Calculated properties

GFN1-xTB (tight binding) run on GeSnSi4N8 (P1), -2.4% [100] uniaxial strain finished: strain-induced change in total energy = 4.684 meV atom⁻¹, uniaxial stress σ (positive in tension) = -5.598 GPa
GGA-PBE run on InCu3O2 (P2), +1.2% (001) biaxial strain finished: strain-induced change in total energy = 0.232 meV atom⁻¹, average in-plane stress (σxx + σyy)/2 (tensile > 0) = 0.318 GPa